First-principles data

Task: estimate the r2SCAN+rVV10 result for a single tungsten adatom on Ta(110) whose surface layer is a quarter Zr (remark: the slab's magnetism may be an artefact; the added element's arrangement is assumed).
Answer: shortest distance to an Ta atom at the transition state of the lowest-barrier hop 2.38 angstrom, h<sub>TS</sub> of the easiest hop (zero at the clean surface's outermost atom) 1.60 angstrom, Bader charge at the saddle point of the lowest-barrier hop -0.67 e and absolute Hirshfeld spin moment of the adatom at the saddle point of the easiest hop 1.27 μ_B